RuPtNi2Si8 (P-1), neutral Ni vacancy, 36-atom cell by PBEsol → DOS within ~0.4 eV of EF 0.297 states/eV per atom